RPBE//rev-vdW-DF2 gives decomposition of adsorbed CCHC(C)O to adsorbed CCHCO and adsorbed atomic carbon on the Ru(10-15) surface a reaction barrier measured from the adsorbed reactant of 1.31 eV. optB88-vdW//rev-vdW-DF2 gives the reaction Ti(NH2)CpCl2* → Ti(NH2)CpCl* + Cl* on N/Ti-terminated TiN(100) (remark: the same calculation in rev-vdW-DF2 missed its lab check) a reaction barrier measured from the adsorbed reactant of 0.15 eV. r2SCAN+rVV10//rev-vdW-DF2 gives the reaction CH3C(CH2)(CH3)NH2* → CH3C(CH)(CH3)NH2* + H* on Mo(110) (remark: the same calculation in rev-vdW-DF2 missed its lab check) a reaction barrier measured from the adsorbed reactant of 0.45 eV. rev-vdW-DF2 gives the ligand-dissociation step Rh(CF3C(O)CC(CF3)O)* ⟶ Rh* + CF3C(O)CC(CF3)O* at the Rh(211) surface (remark: this method missed its lab check; an earlier saddle may be higher) a reaction barrier measured from the adsorbed reactant of 0.55 eV. rev-vdW-DF2 predicts that the reaction CF* → C* + F* on Ir(111) (remark: this method missed its lab check) has a reaction barrier measured from the adsorbed reactant of 1.57 eV. RPBE//rev-vdW-DF2 gives the dissociation of adsorbed CH2NH2 into adsorbed CHNH2 and H on Si/Ti-terminated C54 TiSi2(131) (a < b < c setting) a reaction barrier measured from the adsorbed reactant of 1.03 eV.